DFT results

[harmonic transition-state theory on optB88-vdW//rev-vdW-DF2] the reaction CCHCHCCCHO* + O* → CCHCHCCCO* + OH* on Ir(211) (remark: the same calculation in rev-vdW-DF2 missed its lab check on barriers): log10 of the forward rate constant in s⁻¹ (200 °C, per site at unit coverages) = -3.7, log10 of the forward rate constant in s⁻¹ (300 °C, per site at unit coverages) = -0.8, log10 of the forward rate constant in s⁻¹ (400 °C, per site at unit coverages) = 1.3, log10 of the backward rate constant in s⁻¹ (300 °C, per site at unit coverages) = 0.3
[harmonic transition-state theory on RPBE//rev-vdW-DF2] C2H4(ads) → CH2CH(ads) + H(ads) on the Mo(111) surface: log10 of the forward rate constant in s⁻¹ (200 °C) = 6.3, log10 of the forward rate constant in s⁻¹ (300 °C) = 7.4, log10 of the forward rate constant in s⁻¹ (400 °C) = 8.2, log10 of the backward rate constant in s⁻¹ (300 °C, per site at unit coverages) = 5.8, log10 of the reaction probability per collision from the gas (300 °C) = -2.2
[harmonic transition-state theory on r2SCAN+rVV10//rev-vdW-DF2] CH3O(ads) → CH3(ads) + O(ads) on the Rh(111) surface (remark: the same calculation in rev-vdW-DF2 missed its lab check on barriers; the slab's lower magnetic state isn't used): log10 of the forward rate constant in s⁻¹ (200 °C) = -1.4, log10 of the forward rate constant in s⁻¹ (300 °C) = 1.1, log10 of the forward rate constant in s⁻¹ (400 °C) = 2.9, log10 of the backward rate constant in s⁻¹ (300 °C, per site at unit coverages) = -3.3
[harmonic transition-state theory on rev-vdW-DF2] reaction Ru(Me-amd)(CO)* → Ru(CO)* + Me-amd* on Ru(0001), Me-amd: N,N'-dimethylacetamidinate (remark: this method missed its lab check on barriers): log10 of the forward rate constant in s⁻¹ (200 °C) = 8.0, log10 of the forward rate constant in s⁻¹ (300 °C) = 8.9, log10 of the forward rate constant in s⁻¹ (400 °C) = 9.6, log10 of the backward rate constant in s⁻¹ (300 °C, per site at unit coverages) = 10.6